First-principles data

## Zn2SnGeO6 [R3], -2% isotropic strain within the (0001) plane
HSE06@PBE results
calculated bandgap: 3.6 eV